crystal & space group & system & theory & remark & result \\
\hline
Hf2CN & Pmm2 & S substituting for N (site 3 of 4), 1 in 8 & DFT (PBEsol) & - & DOS within ~0.4 eV of EF 0.213 states/eV per atom \\
NaAgN2O4 & Fdd2 & (100) surface, 9.6 Å film & r2SCAN meta-GGA & - & electron affinity 3.43 eV \\
Fe₄CoAl & - & (110) surface slab, about 8 Å thick, with gallium in place of the outermost aluminum & DFT (PBEsol) & - & DOS within ~0.2 eV of EF 0.880 states/eV per atom; spin polarization near the Fermi level -44.64 %; highest spin magnetic moment among all atomic sites 2.725 Bohr magnetons \\
Sc₄PdGa₃ & Pmm2 & neutral Sc vacancy (next to 3 Ga and 4 Pd), 32-atom cell, μi = μi(pure element) & r2SCAN meta-GGA & - & formation energy 3.21 eV \\
PdPtSn & P-62m & Bi substituting for Sn (next to 6 Pd and 3 Pt), 1 in 9 & SCAN+rVV10 & - & DOS within ~0.4 eV of EF 0.239 states/eV per atom \\
orthorhombic calcium metagermanate perovskite & - & Zn at the Ge position, substitution level 1/8 & HSE06 hybrid DFT & - & substitution energy E_sub 5.54 eV \\
Rb2Te5 & C2/m & (110) surface, 6.7 Å film & DFT (PBEsol) & - & valence band maximum below the vacuum level 3.89 eV \\
tantalum diselenide (TaSe₂) & P6̄m2 & nanosheet, 1 layer thick & rVV10 & - & cleaving energy 0.46 J/m² \\
RbCdInI5Br & P1 & - & r2SCAN meta-GGA & - & electron effective mass 0.65 m₀ \\
Ta₅Nb₄Pd(101) surface & P4/mmm & 12.8 Å thick layer & HSE06 hybrid DFT & - & vacuum work function 3.50 eV \\
Sr₄In₂Ga & - & (101̄1) surface slab, roughly 14 angstroms thick, using the ordered phase's crystallographic axes, outermost strontium atoms replaced by barium & DFT (PBEsol) & - & DOS within ~0.2 eV of EF 0.983 states/eV per atom \\
Sr₂PdZn(112̄0) surface & R3m & 4.4 Å thick layer & HSE06 hybrid DFT & doubtful: it includes the strain energy of another functional's geometry & surface energy 0.52 J/m² \\
niobium disulfide (NbS₂) & P6̄m2 & - & HSEsol & - & DOS within ~0.4 eV of EF 0.613 states/eV per atom \\
V₂Se₃ & C2/m & nanosheet, 1 layer thick & r2SCAN+D3(BJ) & - & formation enthalpy -0.72 eV/atom \\
SnW₂MoS₈ & P6̄m2 & - & DFT-LDA & doubtful: the k-points may have missed a band edge, or a crossing of bands & theoretical highest occupied to lowest unoccupied eigenvalue gap 0.033 eV \\
ZrTi2Se6 & - & neutral Ti vacancy in a sheet, 27-atom cell & HISS & doubtful & electron affinity 4.90 eV \\